{"formula": "shandite Sn2Co3S2", "case": "substitutional Sb on the Sn site (Sb_Sn) (8-fold site), 25% Sb doping", "xc": "PBE", "net spin moment of the cell [μB]": 2.983, "largest spin moment on one atom [μB]": 0.586}